Calculated properties

acac ligand detachment from Ir(acac)3* to give Ir(acac)2* + acac* on Ir(111) with Zn preadsorbed at 15.5 × 10¹⁴ atoms/cm², 1.61 nm² cell, acac: acetylacetonate
functional: rev-vdW-DF2
remark: this method missed its lab check on clean surfaces' barriers; the clean surface was searched harder than the layer; it binds differently on the clean surface; the clean surface's value is doubtful
transition-state energy relative to that on the clean surface, both referenced to the gas phase: 2.38 eV

reaction Rh(EtCp)(cod)* → Rh(EtCp)* + cod* on Rh(211) precovered with 11.2 H per nm², 1.78 nm² cell, cod: 1,5-cyclooctadiene
functional: r2SCAN+rVV10//rev-vdW-DF2
remark: the same calculation in rev-vdW-DF2 missed its lab check on clean surfaces' barriers; the barrier may be too high, as the path starts above the reactants' lowest state; a lower path, on which other bonds change too, may exist; the clean surface was searched harder than the layer; DFT didn't follow the whole path; the slab's lower magnetic state isn't used; the clean surface's value is doubtful; it binds differently on the clean surface
transition-state energy relative to that on the clean surface, both referenced to the gas phase: 1.93 eV

CH3CH2OH* decomposition to CH3CHOH* and H* on the (110) face of molybdenum carrying 2.3 acetylacetonate groups per square nanometer, 1.75 nm² cell, acac: acetylacetonate
functional: RPBE//rev-vdW-DF2
remark: the layer has a lower arrangement that the search missed; the clean surface's cell may differ in width
transition-state energy relative to that on the clean surface, both referenced to the gas phase: 0.84 eV

elementary step CH3CH(CH3)OH* → CH3C(CH3)OH* + H* on CH2CHCH2-covered Ru(0001) with 2.9 preadsorbed CH2CHCH2 per nm², 1.02 nm² cell
functional: rev-vdW-DF2
remark: this method missed its lab check on clean surfaces' barriers; it binds differently on the clean surface
transition-state energy relative to that on the clean surface, both referenced to the gas phase: 0.39 eV